PBE predicts that In1 O3 Sc1 (space group R32, no. 155) has an electron band mass of 0.35 m₀.
PBEsol+D3(BJ) predicts that O2 Se1 Sr3 (space group P-3m1, no. 164) has an electron band mass of 0.45 m₀.
r2SCAN gives Al1 As1 Ga1 Sb1 (space group P3m1, no. 156) an electron band mass of 0.16 m₀.
PBEsol predicts that C2 Ca1 O6 Sr1 (space group Pmc2_1, no. 26) has an electron band mass of 1.04 m₀.
LDA gives Ta2O5 (space group Cmmm) (+1.5% shear strain between [010] and [100]) (remark: doubtful) an electron band mass of 0.39 m₀.
WC gives zinc-blende SiGe (space group F-43m) (+0.75% biaxial strain in the (001) plane) (remark: doubtful: the result may have an error that comes from the set-up or the analysis) an electron band mass of 0.28 m₀.
revTPSS predicts that Hf1 O4 Sn1 (space group P-4m2, no. 115) (under 3 GPa) has an electron band mass of 0.28 m₀.
r2SCAN predicts that Al1 B1 N2 (space group Pmm2, no. 25) (under 3 GPa) has an electron band mass of 0.49 m₀.
LDA predicts that Li3 P1 S3 Se1 (space group Aem2, no. 39) (remark: doubtful) has an electron band mass of 1.16 m₀.
r2SCAN gives Zn2SnGeO6 (space group R3) an electron band mass of 0.23 m₀.
LDA gives Hf1 O6 Pb1 Sr1 Ti1 (space group F-43m, no. 216) an electron band mass of 0.64 m₀.
LDA predicts that TiSi2O6 (space group C222) (+1.2% biaxial strain in the (100) plane) has an electron band mass of 2.77 m₀.
r²SCAN+D3(BJ) gives Al2 As5 Ga2 In1 (space group I-4m2, no. 119) ((001)-plane biaxial strain: +3%, cell clamped out of plane) an electron band mass of 0.06 m₀.
PBEsol predicts that In1 N3 Y2 (space group P-3m1, no. 164) has an electron band mass of 0.41 m₀.
PBE+D4 predicts that an isolated sheet of Bi2 S1 Te2 (in-plane strain: +4%, biaxial) has an electron band mass of 0.08 m₀.
PBE predicts that Hf1 O6 Sr2 Ti1 (space group Amm2, no. 38) ((001) in-plane biaxial strain of +1.5%) has an electron band mass of 2.09 m₀.